Computed values

vapor-phase Co(SiH3)(CO)2 splitting into neutral Co(CO)2 and SiH3 fragments; CCSD(T)//ωB97X-D3(BJ) (remark: not checked against measurements; a ground state's spin is unsure); bond dissociation energy D_0: 1.70 eV